r²SCAN gives O in an interstitial site at the commensurate RuAl(110)/TaN(0001) interface, TaN in the WC-type structure with Ta termination (most stable solute position, Γ = 1/1.51 atoms/nm², 6:10 interface supercell, twisted by 24.7°, TaN lattice strained 1.6% and -0.5%) (remark: an idealized interface, with no sites tried inside the TaN) a solute-to-nearest-Al distance for the O solute of 1.98 Å, a solute-to-nearest-Ta distance for the O solute of 2.08 Å, a solute-to-nearest-Ru distance for the O solute of 2.27 Å, a solute-to-nearest-N distance for the O solute of 2.63 Å, a Bader charge of solute O of -1.47 e and an oxygen solute atomic volume from Voronoi analysis of 9.9 Å³. r²SCAN gives O at the Al Σ3 (111)[11̄0] symmetric tilt GB (fcc) (most favorable segregation site, 1 solute per 0.83 nm²) a solute-to-nearest-Al distance for the O solute of 1.87 Å, a Bader charge of solute O of -1.93 e and an oxygen solute atomic volume from Voronoi analysis of 10.2 Å³. r²SCAN gives O in an interstitial site at the commensurate IrAl(110)/TaN(0001) interface, TaN in the WC-type structure with Ta termination (most stable solute position, Γ = 1/1.14 atoms/nm², 9:16 interface supercell, twisted by 5.9°, TaN lattice strained -0.4% and -4.2%) (remark: an idealized interface, with no sites tried inside the TaN) a solute-to-nearest-Al distance for the O solute of 1.74 Å, a solute-to-nearest-Ta distance for the O solute of 1.99 Å and an oxygen solute atomic volume from Voronoi analysis of 10.0 Å³. r²SCAN predicts that interstitial O at the Σ5 (210)[001] symmetric tilt grain boundary in L12 Al₃Sc (most favorable segregation site, 1 solute per 1.12 nm²) has a solute-to-nearest-Al distance for the O solute of 1.83 Å, a solute-to-nearest-Sc distance for the O solute of 2.20 Å and an oxygen solute atomic volume from Voronoi analysis of 11.9 Å³.